Calculated properties

CsMnVCl6 (space group P312), neutral Cs interstitial, 27-atom supercell
functional: r2SCAN meta-GGA
density of states N(E) averaged over approximately EF ± 0.4 eV: 0.184 states/eV per atom
spin polarization ratio near the Fermi energy: 100 %
net magnetic moment of the simulation cell (spin only): 22 μB
maximum local spin moment: 4.590 μB

Hf3Ta2Ga3 (space group P63/mcm), Ge substituting for Ga, 1 in 12
functional: r2SCAN+SOC
density of states N(E) averaged over approximately EF ± 0.4 eV: 0.458 states/eV per atom

MoNi2Si3 (space group Pmc21)
functional: MS2
density of states N(E) averaged over approximately EF ± 0.4 eV: 0.250 states/eV per atom

Ag3In (space group P63/mmc), Sn substituting for In, 1 in 6
functional: r2SCAN meta-GGA
density of states N(E) averaged over approximately EF ± 0.4 eV: 0.301 states/eV per atom

Sc4PtCu2Ga (space group R-3m), W incorporated on the Sc sublattice (14-fold site), 1 of 16 replaced
functional: DFT-LDA
density of states N(E) averaged over approximately EF ± 0.4 eV: 0.734 states/eV per atom

CuGePSe (space group R3m), As incorporated on the Se sublattice, 1 of 13 replaced
functional: DFT-LDA
density of states N(E) averaged over approximately EF ± 0.4 eV: 0.236 states/eV per atom

PdAu5In2 (space group Pbam), neutral Au vacancy (site 3 of 3), 32-atom supercell
functional: r2SCAN meta-GGA
density of states N(E) averaged over approximately EF ± 0.4 eV: 0.333 states/eV per atom

HfPd2Ag (space group P4/mmm)
functional: optB88-vdW
density of states N(E) averaged over approximately EF ± 0.4 eV: 0.359 states/eV per atom

cubic antiperovskite PdCu3N, As incorporated on the N sublattice, 1 of 7 replaced
functional: HSE06 hybrid DFT
remark: doubtful: the k-points may have missed a band edge, or a crossing of bands
density of states N(E) averaged over approximately EF ± 0.4 eV: 0.060 states/eV per atom

Ru4IrNi2 (space group P3m1)
functional: AM05
density of states N(E) averaged over approximately EF ± 0.4 eV: 1.161 states/eV per atom

Y5InGa2 (space group Fmmm), Hg incorporated on the In sublattice, 1 of 4 replaced
functional: r2SCAN meta-GGA
density of states N(E) averaged over approximately EF ± 0.4 eV: 0.836 states/eV per atom

RhAgTe4 (space group P2/m), Cu incorporated on the Ag sublattice, 1 of 4 replaced
functional: HSE06 hybrid DFT
density of states N(E) averaged over approximately EF ± 0.4 eV: 0.253 states/eV per atom